Calculated properties

| formula | space group | theory | shear modulus G [GPa] | E [GPa] | Poisson ratio | volumetric mass density [g cm⁻³] | bulk modulus under hydrostatic loading [GPa] | universal anisotropy index (5G_V/GR + KV/KR − 6) | measured |
|---|---|---|---|---|---|---|---|---|---|
| Rh4CaSi3 | P4/mmm, No. 123 | r²SCAN | 71.7 | 186 | 0.30 | 7.07 | 151 | 0.64 | - |
| GaNbSb | P4/nmm, No. 129 | r²SCAN | 84.6 | 207 | 0.22 | 8.16 | 126 | 0.47 | - |
| MoTi7N8 | Fm-3m, No. 225 | r²SCAN | 191 | 474 | 0.24 | 5.91 | 305 | 0.22 | - |
| SnEu | Cmcm, No. 63 | r²SCAN | 24.8 | 61.6 | 0.24 | 6.97 | 40.0 | 0.80 | - |
| CaAcAl3O7 | P21 | r²SCAN | 55.7 | 144 | 0.29 | 4.72 | 115 | 0.26 | - |
| AgCuRhMg | F-43m, No. 216 | r²SCAN | 45.7 | 123 | 0.34 | 8.54 | 130 | 3.1 | - |
| BaLaCrO4 | I4mm | r2SCAN+U | 75.7 | 193 | 0.28 | 6.59 | 144 | 0.11 | - |
| InZrCu2 | P6_3/mmc, No. 194 | r²SCAN | 60.2 | 156 | 0.30 | 8.29 | 127 | 0.04 | - |
| GaAgP2Se6 | P-31c, No. 163 | r2SCAN+rVV10 | 16.7 | 42.4 | 0.27 | 5.03 | 25.1 | 3.2 | GaAgP2Se6 (β, trigonal): density = 5.05 g/cm³ (calculated from lattice parameters, X-ray density) |
| Ni9Zr2La | R-3m, No. 166 | r²SCAN | 64.7 | 172 | 0.33 | 8.57 | 166 | 0.22 | - |
| CsGdMnSe3 | Cmcm | r2SCAN+rVV10 | 17.7 | 43.5 | 0.23 | 5.26 | 25.8 | 1.1 | - |
| Co3K2S4 | Fmmm, No. 69 | r²SCAN | 15.9 | 40.9 | 0.29 | 3.45 | 26.2 | 2.7 | - |